Crystal  System  Theory  Remark  ¹⁷O quadrupolar coupling constant C_Q [MHz]
melt-quenched amorphous InGaZnO4 (quench rate 270 K/ps)  O atom (bonded to 2 In and 2 Zn; 2.52 Å from the defect) at an O vacancy holding one H (charge +1; as H on metal; the missing O was bonded to 2 In, 1 Ga and 1 Zn; nearest metals Ga at 1.8 Å, Zn at 2.2 Å, In at 2.6 Å, In at 2.8 Å and Ga at 3.3 Å)  HSE06 on r²SCAN geometries  such values missed their lab check; a learned potential made the glass  5.54